Computed values

When 3C-SiC (F-43m) with Tl on 6.25% of the Si sites (3.0×10²¹ cm⁻³) (periodic array of neutral dopants, at the undoped r2SCAN lattice, no spin-orbit coupling) is calculated with HSE06 on r2SCAN geometries (remark: not checked against measurements; its carriers are neither clearly free nor bound), the shift of the conduction band edge on doping (aligned at the host's cores) is 0.310 eV, the spectral weight kept by the conduction band edge is 89 % and the share of the conduction band edge on Tl is 6.1 %.